Calculated properties

| Formula | Space group | Case | Functional | Remark | Result |
|---|---|---|---|---|---|
| Ru | Fm-3m | in shear on (111) along [-1-12], other stresses relaxed | r2SCAN | past the first instability in r2SCAN | strain energy (at 10.5% shear strain) 74.5 meV/atom; strain energy (at 14% shear strain) 134.0 meV/atom; strain energy (at 17.5% shear strain) 209.0 meV/atom; strain energy (at 21% shear strain) 296.5 meV/atom; strain energy (at 24.5% shear strain) 391.7 meV/atom; strain energy (at 26.2% shear strain) 440.1 meV/atom |
| amorphous indium gallium oxide with an atomic In:Ga ratio of 2:1 | - | Ga atom (neighbours O at 1.87, 1.88, 1.89 and 1.89 Å; nearest metal In at 2.90 Å; 2.15 Å from the defect) at an O vacancy (charge +2; the missing O was bonded to 1 In and 2 Ga; nearest metals Ga at 2.1 Å, Ga at 2.2 Å, In at 2.3 Å, Ga at 3.2 Å and In at 3.5 Å) | LAK on r²SCAN geometries | such values missed their lab check; a learned potential made the glass | quadrupole coupling C_Q of ⁷¹Ga 29.4 MHz; field-gradient asymmetry η 0.41 |
| bilayer of MoSiGeN4 (N-Si-N-Mo-N-Ge-N from the bottom) on MoSiGeN4 (N-Ge-N-Mo-N-Si-N from the bottom) with its upper layer shifted 5/12 of the cell's long diagonal from AbBcBbA AbBcBbA stacking | - | sites lettered from the bottom, anions in capitals, AbBcBbA BcCaCcB is at 1/3 | r²SCAN+rVV10 | not checked against measurements | energy relative to AbBcBbA BcCaCcB stacking 7.75 meV per unit cell; interlayer spacing between the facing atomic planes 3.034 Å; electrostatic potential step (vacuum above minus below) 104.7 mV |
| initially bare Si(100), with buckled dimers (p(2×2)), after adding 13.5 F per nm² | - | one impact of a neutral 25 eV Kr atom, incident along the normal, on a line that passes 0.72 Å from F 1.0 Å above the top and 1.81 Å from Si 0.2 Å below the top, slab at 0 K, at the moment of the greatest force on the projectile | r²SCAN molecular dynamics | the total energy wasn't well conserved; one trajectory, not a mean | kinetic energy of the projectile 15.26 eV |
| diffusion of the Si self-interstitial along the coincidence interface of C54 TiSi2(001) with N-terminated wurtzite AlN(000-1) | - | matched at 4:9 surface cells, rotated by 0.1°, AlN strained by 2.5% and 1.9%, with a the shortest axis and c the longest | PBEsol | the same calculation in r2SCAN missed its lab check; an idealized interface | migration barrier (along [110]) 1.56 eV; migration barrier (in the plane, perpendicular to [110]) 1.56 eV; migration barrier in the easiest direction minus the bulk's 1.46 eV; migration barrier in the easiest direction minus the bulk's, plus the segregation energy -1.43 eV |
| gaseous Ti(OtBu)4 | - | name: tetrakis(tert-butoxo)titanium | binary-encounter-Bethe (BEB) theory on Hartree-Fock orbitals with an ωB97M-V threshold | not checked against measurements | peak total electron-impact ionization cross section 49.6 Å²; electron energy at the peak of the ionization cross section 81 eV |
| AlF3 | - | recoiling F atom, α-AlF3 structure, bonded to 2 Al, 176-atom cell at 0 K, kicked along [0.76 0.24 -1 0.91], 28° from pointing at a bonded neighbour, on a line that passes 0.7 Å from the F atom 5.0 Å ahead, one trajectory after a recoil of 46.9 eV | HSE06 on r²SCAN geometries | not checked against measurements | energy stored in the relaxed damage 5.56 eV |
| zinc-blende InP | F-43m | Ga on P's site, charge -1, spin 1/2, about C1 symmetry, nucleus: In with 1 Ga at 2.55 Å and 3 P at 2.57 to 2.62 Å, 2.55 Å from the atom with the most spin | HSE06 | - | net spin on the atom (in its Voronoi cell) 0.046 electrons; net s spin on the atom (in its PAW sphere) 0.010 electrons; net p spin on the atom (in its PAW sphere) 0.035 electrons; net d spin on the atom (in its PAW sphere) 0.008 electrons |